Crystal & Symmetry & System & Functional & Remark & Orientationally averaged effective hole mass (harmonic average) [m₀] & experiment \\
\hline
C₂₈H₂₂O₂S₄ & No. 14 & 2 GPa & r2SCAN+D3(BJ) & doubtful: two programs disagree under rVV10 & 1.301 & - \\
anatase TiO₂ & - & - & revTPSS & - & 1.399 & hole mass = 0.8 m_e (anatase, 298 K) \\